r²SCAN run on Sr2Fe3O8 (P-1) finished: E_form = -2.06 eV atom⁻¹
r²SCAN+rVV10 run on ordered Ba₀.₅Sr₀.₅I₂ (Pm) finished: E_form = -2.01 eV atom⁻¹
PBE run on vanadium borate (C2/c) finished: E_form = -2.26 eV atom⁻¹
r²SCAN run on RbBa₂Nb₃O₁₀ (Cm) finished: E_form = -3.00 eV atom⁻¹